Calculated properties

Tetrakis(dimethylamido)hafnium adsorbed on a full inhibitor layer of ethanol (bound by EtOH + OH* → C2H5O* + H2O; 5.9 per nm²), less one molecule per cell, on amorphous HfO2 with 6.7 OH/nm² (1.19 nm² cell) was studied in optB88-vdW//r2SCAN+rVV10 (remark: not checked against measurements; one patch of a glass that a learned potential made), where its molecular adsorption energy (negative if bound) equals -1.10 eV. (tert-butyl)phosphine adsorbed on amorphous Al2O3 with 7.2 OH/nm² (1.11 nm² cell) was studied in HSE06-D3(BJ)//r2SCAN+rVV10 (remark: not checked against measurements; one patch of a glass that a learned potential made; the slab has a lower form), where its molecular adsorption energy (negative if bound) equals -1.07 eV. Dichlorobis(cyclopentadienyl)hafnium adsorbed on a full inhibitor layer of bis(dimethylamino)dimethylsilane (bound by SiMe2(NMe2)2 → SiC4H12N* + C2H6N*; 1.3 per nm²) on bare W(110) surface (1.48 nm² cell) was studied in optB88-vdW//r2SCAN+rVV10 (remark: not checked against measurements; the inhibitors move aside, over an unknown barrier), where its molecular adsorption energy (negative if bound) equals -0.53 eV. Within r2SCAN+rVV10, tricarbonyl(cycloheptatriene)molybdenum adsorbed on a full inhibitor layer of butylphosphonic acid (bound by BuPO3H2 → PC4H10O3* + ½ H2; 5.9 per nm²), less one molecule per cell, on bare Mo(110) surface (1.54 nm² cell) (remark: not checked against measurements; the reference layer relaxed to a lower form) is found to have a molecular adsorption energy (negative if bound) of -0.58 eV.